Computed values

Calculations on barium aluminum niobate [R-3m, rhombohedral] with r2SCAN yield a ΔE_f of -3.20 eV atom⁻¹.
With r2SCAN+rVV10, we obtain for IrAsSe [Pmn21, orthorhombic] a ΔE_f of -0.59 eV atom⁻¹.
Calculations on Mg2YLu3B4 [P-3m1, trigonal] with r2SCAN yield a ΔE_f of -0.41 eV atom⁻¹.
Calculations on CuKTe [P63/mmc, hexagonal] with r2SCAN+rVV10 yield a ΔE_f of -0.69 eV atom⁻¹.
Calculations on Mn2MgB4 [Immm, orthorhombic] with r2SCAN yield a ΔE_f of -0.28 eV atom⁻¹.
Calculations on Nb2CN [P-6m2] with r2SCAN+rVV10 yield a ΔE_f of -0.85 eV atom⁻¹.
Calculations on HgCu4Te4 [Immm, orthorhombic] with r2SCAN+rVV10 yield a ΔE_f of -0.04 eV atom⁻¹.
With r2SCAN, we obtain for BeCaSi [P-6m2, hexagonal] a ΔE_f of -0.38 eV atom⁻¹.
With r2SCAN, we obtain for CaNbOF5 [I4mm] a ΔE_f of -3.62 eV atom⁻¹.
With r2SCAN, we obtain for Na2SiO6 [P321, trigonal] a ΔE_f of -1.28 eV atom⁻¹.
Calculations on Zn2As3Br [Cc] with HSE06 yield a ΔE_f of -0.35 eV atom⁻¹.
With PBEsol, we obtain for PtPdCa2 [Fm-3m, cubic] a ΔE_f of -0.73 eV atom⁻¹.
Calculations on Sn5SiO12P2 [Cc, monoclinic] with r2SCAN+rVV10 yield a ΔE_f of -2.04 eV atom⁻¹.
Calculations on AlMgS4 [P-1, triclinic] with r2SCAN yield a ΔE_f of -0.95 eV atom⁻¹.
With r2SCAN, we obtain for Th6C [C2/m, monoclinic] a ΔE_f of -0.09 eV atom⁻¹.
With r2SCAN+rVV10, we obtain for Ni2Ac2I [P-6m2, hexagonal] a ΔE_f of -0.74 eV atom⁻¹.